First-principles data

Within r2SCAN+rVV10, K4Po3 (P63/mmc, No. 194) is found to have a D_calc of 4.07 g/cm^3, a ΔE vs. competing phases of 67 meV/atom and a cohesive energy E_c of 2.48 eV per atom.
Within GGA-PBEsol, Pd2HgPb2Bi (Fmm2) is found to have an ω_log of 7.4 meV, a clean-limit London penetration depth of 49 nm, an intrinsic coherence length ξ_0 of 1456 nm and a twice the first moment of the Eliashberg function α²F(ω) of 37 meV².